Q: What does DFT-PBEsol give for Lu3InS2O4 [P1] (remark: doubtful: the cell and its end members may not have kept one structure)?
A: The mixing energy relative to Lu3InO6 and Lu3InS6 in the R-3 structure is 109.1 meV per atom.